AlN [P63mc], ordered alloy with Te on 1 of 8 N sites, wurtzite structure, neutral Al8N7Te cell of symmetry P3m1, in tension along [0001], other stresses relaxed | DFT (PBEsol) (remark: not checked against measurements; the structure may change to another form before the highest stress; earlier instabilities weren't tested) | critical engineering strain εc at peak tensile stress 20 % | Δσ_ideal/σ_ideal(pure host) -42.2 %
antimony tritelluride [R-3m], tetradymite structure, [0001] tension, transverse and shear stresses relaxed | optB88-vdW (remark: not checked against measurements) | critical engineering strain εc at peak tensile stress 10.8 %
TaSi2 [P6222], C40 structure, in tension along [0001], other stresses relaxed | RPBE (remark: not checked against measurements; in r2SCAN an instability sets in before the peak) | critical engineering strain εc at peak tensile stress 20 %
zirconium oxide [Pca21], polar orthorhombic, shortest axis b and longest a, tensile loading along [100] with the other five stress components relaxed | DFT (PBEsol) (remark: not checked against measurements; the functionals may not fail in the same way) | critical engineering strain εc at peak tensile stress 5.6 %
zinc(II) selenide [F-43m], tensile loading in the [111] direction, uniaxial stress state | DFT (PBEsol) (remark: not checked against measurements) | critical engineering strain εc at peak tensile stress 15 %
zirconium(IV) sulfide [P-3m1], 1T, tensile strain along [0001] with all other stresses allowed to relax | optB88-vdW (remark: not checked against measurements) | critical engineering strain εc at peak tensile stress 12.5 %